| formula | symmetry | case | method | remark | result |
|---|---|---|---|---|---|
| zinc-blende CdTe | F$\bar{4}$3m, no. 216 | arsenic–chlorine complex (AsTe–ClTe), charge 0, atom: Cl with 3 Cd at 2.76 to 2.80 Å, part of the defect | PBEsol ΔSCF on r²SCAN geometries | such values missed their lab check, which had only other elements | Cl 2p BE shift referenced to the chlorine-on-tellurium defect with charge +1 -0.23 eV |
| 4H-SiC | - | aluminum–chlorine complex (AlSi–ClC), 4H polytype, charge -2, on the C site with 4 Si at 1.88 to 1.90 Å and the Si site with 4 C at 1.88 to 1.89 Å, atom: Cl with 3 Si at 2.15 to 2.61 Å and 1 Al at 2.23 Å, part of the defect | PBEsol ΔSCF on r²SCAN geometries | such values missed their lab check, which had only other elements | Cl 2p BE shift referenced to the chlorine-on-carbon defect with charge +3 -2.89 eV |